second transition state in the aqueous oxidation of the Si-P bond of Si(OH)3-PH2 (a cluster model of phosphorus-doped silicon) by peracetic acid, 3 further explicit waters, etchant at 1 mol/L, multistep oxidation; at this point: Si-O forms; ωB97M-V/SMD//B3LYP-D4; Si-P Wiberg bond order (bond to the leaving group) 0.73; intrinsic atomic orbital charge on the central Si 1.63 e; intrinsic atomic orbital charge on the leaving P 0.96 e; Si-O Wiberg bond order (forming bond) 0.18